{"compound": "PbSn2SSe2", "space_group": "P-3m1", "system": "-3.6% biaxial strain in the (11-20) plane", "method": "PBEsol", "E(ε) − E(0) [meV atom⁻¹]": 24.84, "average of the two in-plane principal stresses (tension taken as positive) [GPa]": -4.381}
{"compound": "B1 LaAs", "system": "uniaxial strain ∥ [110]: +1%", "method": "optB88-vdW", "E(ε) − E(0) [meV atom⁻¹]": 0.849, "uniaxial tensile stress (negative in compression) [GPa]": 0.913}
{"compound": "Pt3SSe3Te2", "space_group": "P3m1", "system": "+1.5% biaxial strain in the (0001) plane", "method": "PBE+D3(BJ)", "E(ε) − E(0) [meV atom⁻¹]": 4.898, "average of the two in-plane principal stresses (tension taken as positive) [GPa]": 2.530}
{"compound": "rutile TiO₂", "system": "uniaxial strain ∥ [100]: -1%", "method": "PBEsol", "E(ε) − E(0) [meV atom⁻¹]": 0.442, "uniaxial tensile stress (negative in compression) [GPa]": -1.194}
{"compound": "Ru₂Cu₃", "space_group": "R3̄m, rhombohedral", "system": "(0001)-plane biaxial strain: -1%", "method": "CHGNet 0.3.0 (machine-learned potential)", "E(ε) − E(0) [meV atom⁻¹]": 2.065, "average of the two in-plane principal stresses (tension taken as positive) [GPa]": -2.989}
{"compound": "ZrVSiGe", "space_group": "Pmm2, orthorhombic", "system": "+2.4% biaxial (001) strain at constant perpendicular cell length", "method": "MACE-MPA-0 (machine-learned potential)", "remark": "doubtful: it relaxed to a cell whose proportions differ from the given one's by over 8%", "E(ε) − E(0) [meV atom⁻¹]": 16.81, "average of the two in-plane principal stresses (tension taken as positive) [GPa]": 6.373}
{"compound": "ordered In₀.₂₅Ga₀.₇₅As₀.₇₅Sb₀.₂₅", "space_group": "Cm, monoclinic", "system": "uniaxial strain ∥ [001]: +4.5%", "method": "r2SCAN", "E(ε) − E(0) [meV atom⁻¹]": 14.78, "uniaxial tensile stress (negative in compression) [GPa]": 4.128}
{"compound": "MoSeTe", "system": "sheet, -1.5% biaxial strain in its plane", "method": "AM05", "E(ε) − E(0) [meV atom⁻¹]": 6.540, "mean in-plane 2D stress (positive = tensile) [N/m]": -2.124}
{"compound": "TiN", "system": "uniaxial strain ∥ [001]: -3%", "method": "GFN1-xTB (tight binding)", "E(ε) − E(0) [meV atom⁻¹]": 6.982, "uniaxial tensile stress (negative in compression) [GPa]": -8.707}
{"compound": "InGaNAs", "space_group": "R3m, rhombohedral", "system": "(0001)-plane biaxial strain: -2%", "method": "MACE-MPA-0 (machine-learned potential)", "E(ε) − E(0) [meV atom⁻¹]": 7.709, "average of the two in-plane principal stresses (tension taken as positive) [GPa]": -3.187}
{"compound": "Ag₂Cu₂Al", "space_group": "R3m, rhombohedral", "system": "(0001)-plane biaxial strain: +1.6%", "method": "PET-OMAD-S (machine-learned potential)", "E(ε) − E(0) [meV atom⁻¹]": 4.490, "average of the two in-plane principal stresses (tension taken as positive) [GPa]": 2.994}
{"compound": "ZnGeN2", "space_group": "P3m1", "system": "+2.25% biaxial strain in the (0001) plane, other dimensions held", "method": "LAK", "E(ε) − E(0) [meV atom⁻¹]": 14.28, "average of the two in-plane principal stresses (tension taken as positive) [GPa]": 8.175}
{"compound": "ordered BaZr₀.₅Ti₀.₅O₃", "space_group": "P4/mmm, tetragonal", "system": "[001], [100] shear strain component = +0.75%", "method": "rigid-ion Morse (force field)", "E(ε) − E(0) [meV atom⁻¹]": 0.245, "shear stress τ [GPa]": 0.759}
{"compound": "karrooite (MgTi2O5)", "space_group": "Cmcm", "system": "+6.75% shear strain between [010] and [001]", "method": "GFN1-xTB (tight binding)", "E(ε) − E(0) [meV atom⁻¹]": 8.909, "shear stress τ [GPa]": 4.273}
{"compound": "ordered In₀.₅Ga₀.₅Te₀.₅Se₀.₅", "space_group": "Ima2, orthorhombic", "system": "uniaxial strain ∥ [100]: +1%", "method": "MACE-MPA-0 (machine-learned potential)", "E(ε) − E(0) [meV atom⁻¹]": 0.494, "uniaxial tensile stress (negative in compression) [GPa]": 0.517}
{"compound": "Zn₂NBr", "space_group": "Pnma, orthorhombic", "system": "(100)-plane biaxial strain: +1.2%", "method": "MACE-MPA-0+D3(BJ) (machine-learned potential)", "E(ε) − E(0) [meV atom⁻¹]": 1.401, "average of the two in-plane principal stresses (tension taken as positive) [GPa]": 1.018}